DFT results

Calculations on a complex of niobium substituting for tungsten and oxygen substituting for sulfur in 2H-tungsten disulphide in P6_3/mmc with HSE06 yield an E_bind (p-type limit, EF = Ev, isolated defects minus complex) of 0.19 eV, an E_bind (EF = Ev + Eg/2, isolated defects minus complex) of 0.19 eV, an E_bind (n-type limit, EF = Ec, isolated defects minus complex) of 0.19 eV and an E_bind (neutral pair from neutral constituents, isolated defects minus complex) of 0.19 eV.
With r2SCAN, we obtain for the (0 0 1) SrRhGeN surface in P4/nmm (top layer SrN, then Ge) an outward displacement of the outermost Sr atoms relative to the slab centre of -0.03 Å and an outward displacement of the outermost N atoms relative to the slab centre of 0.00 Å.
With r²SCAN+rVV10, we obtain for C7H3NO4Pb in P2_1/c a monolayer EA of 2.33 eV, a vertical distance between the top and bottom atoms of a layer of 11.11 Å, a bulk layer spacing d of 11.53 Å and a minimum interlayer atom–atom distance of 2.40 Å.
Calculations on a neutral strontium vacancy defect in Sr11In3Al4 in Fm-3m (4a position, fractional coordinates 0, 0, 0, strontium-rich environment) with r2SCAN yield an E_f (unrelaxed) of 0.37 eV and a change in net magnetic moment of 0.5 μ_B.
With r2SCAN, we obtain for a substitutionally disordered alloy of Co0.233Fe0.767Al in Pm-3m an average magnitude of the local Co spin moment (atomic spheres) of 0.32 μ_B and an average magnitude of the local Fe spin moment (atomic spheres) of 1.96 μ_B.
As measured, CsCl (Pm-3m) has an ionisation energy of 7.71 eV (photoelectric threshold). With HSE06, we obtain for the (3 2 1) alpha-caesium chloride surface in Pm-3m (top layer CsCl, then CsCl, from the bulk band edges) an IP of 6.64 eV.
Calculations on Sr on Rb's site in Rb4Mg3H10 in Cmce (site 8f at 0 0.04 0.36, in equilibrium with the phases into which the crystal would decompose) with r²SCAN with HSE06 band edges (remark: further charges may be stable) yield a defect formation energy at the valence band maximum (q = +1) of -2.48 eV.
Calculations on a random alloy of Ni0.25Mn0.75O in Fm-3m with r²SCAN+U yield a volume of 10.5 Å^3/atom.